Computed values

reaction of adsorbed cyclo[C(C(C)(CH3))CHCHC(C)CHCH] with adsorbed O to adsorbed cyclo[C(C(C)(CH3))CHCC(C)CHCH] and OH on Ru(10-11)
functional: r2SCAN+rVV10//rev-vdW-DF2
remark: the same calculation in rev-vdW-DF2 missed its lab check
E_TS − E_IS, with the reactants adsorbed separately as the initial state: 1.68 eV

surface reaction N(CH3)3(ads) + O(ads) → CH3N(CH2)CH3(ads) + OH(ads) on Mo(110)
functional: rev-vdW-DF2
remark: this method missed its lab check
E_TS − E_IS, with the reactants adsorbed separately as the initial state: 1.37 eV